DFT results

| crystal | space group | functional | remark | result |
|---|---|---|---|---|
| CaNb4O8 | Cm | r2SCAN+rVV10 | - | atomic volume 12.2 Å3/atom |
| Ba2O3Ru | Immm | HSE06 | - | theoretical band gap 1.60 eV |
| (010) BaCuTe3Y surface | Cmcm | r2SCAN+rVV10 | - | γ_surf 0.61 J/m^2 |
| (11-1) BaHf7O16Rh surface | P1 | r2SCAN | may be polar | γ_surf 1.10 J/m^2 |